## lutetium scandium sulfide (LuScS₃) (Pmmn, no. 59)
DFT (r2SCAN) results
computed E_gap: 1.63 eV

## barium actinium gold silicide (Ba₂AcAu₃Si₃) (Amm2, no. 38)
r²SCAN+rVV10 results
magnetic moment: 0.00 μB per atom